DFT results

1. W₂S₂SeTe, isolated sheet: HSE06 (remark: doubtful) electron affinity 3.94 eV
2. PbFI, isolated sheet, -1% in-plane uniaxial strain perpendicular to the shortest lattice vector: LDA electron affinity 4.50 eV
3. AlSe, sheet, +2% biaxial strain in its plane: r2SCAN electron affinity 3.77 eV
4. Sn₂SSe, isolated sheet: LDA electron affinity 3.63 eV
5. Ge2Bi2S5, sheet: PBEsol electron affinity 5.14 eV
6. AlScCl₆, isolated sheet, +1.5% in-plane biaxial strain: r2SCAN electron affinity 4.16 eV
7. Ge4Se3Te, sheet: LDA electron affinity 3.61 eV
8. cadmium dibromide, isolated sheet, +1% in-plane uniaxial strain perpendicular to the shortest lattice vector: HSE06 electron affinity 3.73 eV